First-principles data

TaSi2 (space group P6222), stoichiometric crystal by PBEsol + transition-state theory with r2SCAN vibrations (remark: the same calculation in r2SCAN missed its lab check on diffusion in compounds; a lower path may exist) => activation energy for net-transport (non-tracer) diffusion of whole formula units in the basal plane at 300 °C 6.21 eV, log10[D_f.u. (cm² s⁻¹)] for net mass transport, not tracer diffusion, at 100 °C, ⊥ c -83.7, log10[D_f.u. (cm² s⁻¹)] for net mass transport, not tracer diffusion, at 300 °C, ⊥ c -54.4, log10[D_f.u. (cm² s⁻¹)] for net mass transport, not tracer diffusion, at 400 °C, ⊥ c -46.3
AlAu (space group P21/m), 0.2 at.% excess Au, cell with β = 92° by r2SCAN + transition-state theory with r2SCAN vibrations (remark: this method missed its lab check on diffusion in compounds; a lower path may exist) => Arrhenius activation energy at 300 °C of the net-transport (not tracer) diffusivity of whole formula units (across (001)) 1.15 eV, log10 of the net-transport (not tracer) diffusivity of whole formula units in cm²/s at 100 °C (across (001)) -20.0, log10 of the net-transport (not tracer) diffusivity of whole formula units in cm²/s at 300 °C (across (001)) -14.5, log10 of the net-transport (not tracer) diffusivity of whole formula units in cm²/s at 400 °C (across (001)) -13.0, formula-unit diffusivity prefactor across (001) (net transport, not tracer) 4e-05 cm²/s, activation volume of the net-transport (not tracer) diffusivity of whole formula units (across (001)) 0.78 atomic volumes
RuSi (space group Pm-3m), 0.2 at.% excess Ru by r2SCAN + transition-state theory with r2SCAN vibrations (remark: this method missed its lab check on diffusion in compounds; a lower path may exist) => E_a of the formula-unit net-transport diffusivity (not tracer) at 300 °C 3.82 eV, log10 D of whole formula units (D in cm²/s, net transport, not tracer) at 100 °C -50.3, log10 D of whole formula units (D in cm²/s, net transport, not tracer) at 300 °C -32.3, log10 D of whole formula units (D in cm²/s, net transport, not tracer) at 400 °C -27.3, pre-exponential term in the Arrhenius fit of the net-transport diffusivity of entire formula units (not a tracer diffusivity) 20 cm²/s, ΔV* for diffusion of whole formula units (net transport, not tracer) 1.31 atomic volumes
ZrAl3 (space group I4/mmm), 0.2 at.% excess Al, D023 structure by PBEsol + transition-state theory with r2SCAN vibrations (remark: the same calculation in r2SCAN missed its lab check on diffusion in compounds; a lower path may exist) => Arrhenius activation energy of the c-axis mass-transport diffusion coefficient of complete formula units (not a tracer coefficient) at 300 °C 4.94 eV, log10 of the mass-transport (not tracer) diffusion coefficient of whole formula units in cm²/s at 100 °C along the c axis -66.3, log10 of the mass-transport (not tracer) diffusion coefficient of whole formula units in cm²/s at 300 °C along the c axis -43.0, log10 of the mass-transport (not tracer) diffusion coefficient of whole formula units in cm²/s at 400 °C along the c axis -36.6
Al2Ti (space group Cmmm), stoichiometric crystal, with the a axis shorter than b by RPBE + transition-state theory with r2SCAN vibrations (remark: the same calculation in r2SCAN missed its lab check on diffusion in compounds; a lower path may exist) => local Arrhenius slope −k_B ∂ln D/∂(1/T) at 300 °C for net-transport, non-tracer D of whole formula units along b 3.46 eV, lg(D_∥b/(cm²/s)) for net, non-tracer transport of complete formula units, T = 100 °C -46.7, lg(D_∥b/(cm²/s)) for net, non-tracer transport of complete formula units, T = 300 °C -30.4, lg(D_∥b/(cm²/s)) for net, non-tracer transport of complete formula units, T = 400 °C -25.9
Ti5Si3 (space group P63/mcm), stoichiometric crystal by PBEsol + transition-state theory with r2SCAN vibrations (remark: the same calculation in r2SCAN missed its lab check on diffusion in compounds; a lower path may exist) => activation energy for net-transport (non-tracer) diffusion of whole formula units in the basal plane at 300 °C 6.05 eV, log10[D_f.u. (cm² s⁻¹)] for net mass transport, not tracer diffusion, at 100 °C, ⊥ c -79.0, log10[D_f.u. (cm² s⁻¹)] for net mass transport, not tracer diffusion, at 300 °C, ⊥ c -50.4, log10[D_f.u. (cm² s⁻¹)] for net mass transport, not tracer diffusion, at 400 °C, ⊥ c -42.5
NiAl3 (space group Pnma), 0.2 at.% excess Ni by PBEsol + transition-state theory with r2SCAN vibrations (remark: the same calculation in r2SCAN missed its lab check on diffusion in compounds; leaves out a mechanism that could be faster; a lower path may exist) => Arrhenius activation energy of the c-axis mass-transport diffusion coefficient of complete formula units (not a tracer coefficient) at 300 °C 1.71 eV, log10 of the mass-transport (not tracer) diffusion coefficient of whole formula units in cm²/s at 100 °C along the c axis -25.8, log10 of the mass-transport (not tracer) diffusion coefficient of whole formula units in cm²/s at 300 °C along the c axis -17.7, log10 of the mass-transport (not tracer) diffusion coefficient of whole formula units in cm²/s at 400 °C along the c axis -15.4